Computed values

We ran hybrid DFT (HSE06) on a Si vacancy near the SiO2/Si0.75Ge0.25(001) interface (Si0.75Ge0.25 strained to Si) (3.5 Å into the Si0.75Ge0.25 from interface 1, at a site bonded to 1 Ge + 3 Si) (remark: one site in one model; shallow levels aren't counted; a nearby site is lower; a lower state of another sort isn't counted; includes a wider rearrangement of the stack) and found that its stable charge with the Fermi level at the VBM of Si0.75Ge0.25 is 0.00 e and its stable charge with the Fermi level at the CBM of Si0.75Ge0.25 is -2 e. We ran hybrid DFT (HSE06) on a silicon vacancy near the interface of HfO2/SiO2 on Si0.75Ge0.25(001) coherently strained to Si (7.3 Å into the Si0.75Ge0.25 from interface 4, the lower (001) face of Si0.75Ge0.25 against SiO2, at a site bonded to 1 Ge + 3 Si) (remark: one site in one model; shallow levels aren't counted; a nearby site is lower; a lower state of another sort isn't counted; includes a wider rearrangement of the stack; the carrier is trapped on other atoms nearby) and found that its stable charge with the Fermi level at the VBM of Si0.75Ge0.25 is 1 e and its stable charge with the Fermi level at the CBM of Si0.75Ge0.25 is -2 e.